[PBEsol on HSE06 geometries] wurtzite ZnO [P63mc], Mn on Zn's site, charge +2, spin 3/2, about Cs symmetry, nucleus: Zn with 4 O at 1.93 to 2.13 Å, 3.32 Å from the atom with the most spin, mean of 2 alike: quadrupole coupling constant of ⁶⁷Zn = 24.7 MHz, Voronoi spin population of the atom = 0.007 electrons
[r2SCAN on HSE06 geometries] indium gallium zinc oxide (InGaZnO4) [P2/m, No. 10], sulfur dopant on an oxygen site, Ga and Zn ordered in rows, charge +1, spin 1/2, on the O site with 2 Ga and 2 Zn at a mean 2.03 Å, about Cs symmetry, nucleus: Zn with 4 O at 1.91 to 2.02 Å and 1 S at 2.46 Å, 2.46 Å from the atom with the most spin (remark: this charge is never the stable one): quadrupole coupling constant of ⁶⁷Zn = -6.34 MHz, Voronoi spin population of the atom = 0.052 electrons